L12 TaRh3, Zr(Ta) center, 1/8 substitution | PET-OMat-S (machine-learned potential) | substitution energy: -0.45 eV
cadmium iodide (CdI2) [P-3m1], Te(I) center (site 2 of 5), 1/30 substitution | HISS | calculated largest eigenvalue gap in the neighborhood of the Fermi level: 1.718 eV | calculated electronic gap between occupied and empty levels: 1.175 eV | total spin magnetic moment of the cell: 1 μ_B | maximum spin magnetic moment on a single atom: 0.525 μ_B [experimental value: undoped CdI2 (phase not stated): band gap = 3.1 eV (bulk)]
Na2LaTlI6 [R3], V(I)^{0} center (site 2 of 2), simulation box of 30 atoms | B1WC | calculated largest eigenvalue gap in the neighborhood of the Fermi level: 2.416 eV | calculated electronic gap between occupied and empty levels: 1.318 eV | total spin magnetic moment of the cell: 1 μ_B | maximum spin magnetic moment on a single atom: 0.151 μ_B
Sc3Zn2Ga [P4/mmm] | DFT (r2SCAN) | unit cell dimension a: 3.335 angstrom | lattice constant c: 9.982 angstrom | density ρ: 5.016 g/cm³ | average nearest-neighbour interatomic distance: 2.881 angstrom | shortest interatomic distance d_min: 2.868 angstrom
TiVO3 [P21/m] | hybrid DFT (HSE06) | calculated band-gap energy: 0.00 eV
ZrIrAs [Imm2], (1 0 0) slab, 4.1 Å slab | vdW-DF-cx | density of electronic states g(E) within roughly 0.2 eV on either side of the Fermi level: 0.797 states/eV per atom
NbTi2C3 [P-3m1] | rev-vdW-DF2 | density of electronic states g(E) within roughly 0.2 eV on either side of the Fermi level: 0.283 states/eV per atom
V2MoB6 [P6/mmm], Mn(V) center, 1/6 substitution | DFT-PBEsol | density of electronic states g(E) within roughly 0.4 eV on either side of the Fermi level: 0.430 states/eV per atom | degree of spin polarisation around E_F: 2.89 % | total spin magnetic moment of the cell: 2.24 μ_B | maximum spin magnetic moment on a single atom: 2.105 μ_B
Ca2YAu2AgIn3 [Amm2], (010) surface, 6.8 Å film | DFT-PBEsol | γ_surf: 1.04 J m⁻²
OsAl2B2 [P4/mbm] | PET-OMat-S (machine-learned potential) | V/N: 10.5 Å^3/atom
Ag3AuSn2S4Te2 [P1] | DFT-PBEsol | orientationally averaged effective hole mass (harmonic average): 0.650 m0
Co5Cu2 [Immm] | SevenNet-0 (machine-learned potential) (remark: without LO-TO splitting) | maximum zone-center phonon frequency (no LO-TO splitting): 227 cm-1
Mg2Rh3Si [Cmmm], Si(Mg)^{0} center (next to 2 Mg, 8 Rh and 4 Si), vs. pure elements, 36 atoms/cell | hybrid DFT (HSE06) (remark: doubtful: it includes the strain energy of another functional's geometry) | ΔE_f: -0.89 eV
copper(I) tetracyanoborate (CuBC4N4) [P-43m], P(B) center, 1/4 substitution | DFT-PBEsol | average of the 4 shortest interatomic distances from the doping site: 1.860 angstrom | relative change in volume per atom: 1.258 %
AgCu2 [Cm], Fe(Cu) center (site 3 of 6), 1/24 substitution | DFT-PBEsol | substitution energy: 0.93 eV
NbV2C [Cmcm], (0 1 0) slab, 13.2 Å slab | hybrid DFT (HSE06) | calculated band-gap energy: 0.00 eV